First-principles data

| Crystal | Space group | Case | Method | Result |
|---|---|---|---|---|
| AlZn₃Sr₄ | Pmm2, no. 25 | - | r2SCAN | formation enthalpy -0.2 eV/atom |
| Y₁₅SmO₂₄ | C2, no. 5 | - | r2SCAN | ion-clamped dielectric constant (r²SCAN) 3.77 |
| InHf₂ | I4/mcm, no. 140 | (211) surface | r2SCAN+rVV10 | surface energy σ 1.8 J/m^2 |
| Li4Pd3Ga | Im-3m | - | r2SCAN | formation enthalpy -0.4 eV/atom |
| NbO₅P | P4/n, no. 85 | - | r2SCAN | ion-clamped dielectric constant (r²SCAN) 3.81 |
| IrPb₆O₁₂ | R3̄, no. 148 | - | PBEsol | elastic shear modulus 33 GPa; Young's modulus (Y) 92 GPa |
| Ta₂Mg₃O₈ | C2/c, no. 15 | - | HSE06 | theoretical band-gap energy 6.3 eV |
| Ti₂MnMgO₆ | R3, no. 146 | (101̄7) surface | r2SCAN | surface energy σ 1.1 J/m^2 |
| Al₁₅AuIr₂₄La₈ | Cmm2, no. 35 | - | r2SCAN | formation enthalpy -0.9 eV/atom |
| CaTe₂O₅ | P2₁/c, no. 14 | - | r2SCAN | theoretical density 4.56 g/cc; decomposition energy (negative if stable) -15 meV/atom; cohesive energy 4.36 eV/atom |
| Ti3IrO | Cmcm | (110) surface | r2SCAN | work function φ 3.5 eV |
| K-phase YSiO₂N | C2/c, no. 15 | - | r2SCAN | formation enthalpy -2.9 eV/atom |